First-principles data

With r²SCAN+rVV10, we obtain for trigonal LiSrBiCl6 [P-31c] a calculated electronic band gap of 4.50 eV.
Calculations on monoclinic CaZrGeO5 [C2/c] with r2SCAN yield a calculated electronic band gap of 4.54 eV.
With r2SCAN, we obtain for Y2Ni2Al [C2/c] a N_4d(EF) of Y in states/(eV·Y atom) of 0.82, a N_3d(EF) of Ni in states/(eV·Ni atom) of 0.48 and a N_3p(EF) of Al in states/(eV·Al atom) of 0.69.
With r2SCAN, we obtain for tetragonal LaCuAl3 [I4mm] a g(EF) of 0.27 per eV per atom.
Calculations on Y2OsB6 [Pbam] with r2SCAN (remark: metallic, and in good metals electrons carry most of the heat) yield a K/μ of 1.08, a P-wave velocity VP of 8.02 km/s, a transverse sound velocity of 5.16 km/s, an average sound velocity of 5.67 km/s, a Debye temperature θD of 765 K and a minimum lattice thermal conductivity κ_min of 2.1 W/mK.
Calculations on tetragonal BaY2MnS5 [I4/mcm] with r2SCAN yield a modulus of rigidity of 33.9 GPa, a tensile modulus of 87.2 GPa, a Poisson's ratio σ of 0.28, a crystallographic density Dx of 4.33 g cm⁻³, a K of 67.4 GPa and a universal elastic anisotropy (AU) of 0.16.
Calculations on Ta4NbCr [P4/mmm] with r2SCAN yield a saturation magnetisation μ_0M_s of 0.081 T and a spin polarization ratio at the Fermi level of -18 %.
With r2SCAN, we obtain for monoclinic Ag2GaSe2S [Cc] a magnitude of CQ(S) of 8.20 MHz and a S NQR frequency ν_NQR (highest line) of 4.48 MHz.
With r2SCAN, we obtain for α-CdSO4 [Pmn21] an n-type DOS effective mass of 0.44 m₀, an effective density of states for electrons at T = 300 K of 7.4e+18 cm⁻³, an energy separation to the next conduction band of 1.35 eV, an effective mass (holes) of 4.4 m₀, a mdh* of 8.8 m₀ and a VB effective density of states at 300 K of 6.5e+20 cm⁻³.
With r2SCAN, we obtain for Ir3Ga2Al [P4/mmm] an Al 3p orbital occupancy per atom of 2.1 and a normalized first moment of the occupied Al 3p projected density of states about EF of -5.77 eV.
Calculations on tetragonal ScPt2Ga [I4/mmm] with r2SCAN yield a 450 nm reflectance of 54 %, a 550 nm reflectance of 60 %, a 633 nm reflectance of 60 % and a 650 nm reflectance of 60 %.
Calculations on orthorhombic LaYCo2 [Amm2] with r2SCAN yield a g(EF) of 0.28 per eV per atom.
With r²SCAN+rVV10, we obtain for triclinic C9H16O4 [P-1] an energy above the convex hull of 95 meV atom⁻¹, an energy of cohesion of 4.51 eV/atom and a crystallographic density Dx of 1.38 g cm⁻³.
Calculations on orthorhombic BaPd5Bi2 [Immm] with r2SCAN yield an ε2^inter(3 eV) of 9.0 and an ε2^inter(5 eV) of 6.6.
Calculations on Sc3RhGa3 [C2/m] with r2SCAN yield an unscreened free-electron (Drude) plasma energy of 2.48 eV, a smallest principal value of unscreened ħω_p of 1.73 eV, an energy of the lowest plasmon mode of 14.43 eV, a localized surface plasmon resonance quality factor −ε1/ε2 at 633 nm of 0.08, a solar energy absorption of an opaque layer of 45 % and a light transmittance τv of a 10 nm layer of 30 %.
Calculations on monoclinic Y6CN2S2 [C2/m] with r2SCAN yield an Y 4d orbital occupancy per atom of 1.8, a normalized first moment of the occupied Y 4d projected density of states about EF of -2.91 eV, a C 2p orbital occupancy per atom of 3.4, a normalized first moment of the occupied C 2p projected density of states about EF of -2.05 eV, a N 2p orbital occupancy per atom of 4.2 and a normalized first moment of the occupied N 2p projected density of states about EF of -3.47 eV.
Calculations on monoclinic Ti5NbC4 [C2/m] with r2SCAN yield a magnetization M of 0.06 μB per atom.
With r²SCAN + spin-orbit coupling, we obtain for monoclinic K3NaAg2As2 [Pm] a SOC-induced valence-band spin splitting of 0.00 meV, a spin-splitting energy ΔE (CB) of 0.00 meV and a spin-splitting coefficient αCB of 0.19 eV Å.
Calculations on monoclinic C6H4F2 [P2_1/c] with r²SCAN+rVV10 yield an energy above the convex hull of 253 meV atom⁻¹, an energy of cohesion of 5.14 eV/atom and a crystallographic density Dx of 1.60 g cm⁻³.
With r²SCAN+U, we obtain for hexagonal MnInO3 [P6_3cm] an electron band mass of 0.84 m₀.
With r2SCAN, we obtain for triclinic SrMgSn(PO4)2 [P-1] a principal component of the electric field gradient at the strontium site of 8.61 ×10²¹ V/m², an EFG asymmetry parameter η at the Sr site of 0.81, a magnitude of CQ(Sr) of 63.5 MHz, a Sr NQR frequency ν_NQR (highest line) of 10.0 MHz, a principal component of the electric field gradient at the magnesium site of 2.17 ×10²¹ V/m² and an EFG asymmetry parameter η at the Mg site of 0.61.
Calculations on orthorhombic PdPt14Ga [Amm2] with r2SCAN yield a calculated electronic band gap of 0.00 eV.
With r²SCAN+rVV10 shifted to the HSE06 gap, we obtain for triclinic Li2PbNpBr8 [P-1] a real part of the refractive index at 589 nm with the electric field 36° off the b axis of 1.97, a refractive index n for 589 nm light polarised at 20° to the c axis of 2.07 and a refractive index at 589 nm for light polarized at 38° to a of 2.09.
Calculations on orthorhombic FrP7 [Pbcm] with r²SCAN+rVV10 yield a mean Bader atomic volume of francium of 42.1 Å³ and a mean Bader atomic volume of phosphorus of 24.6 Å³.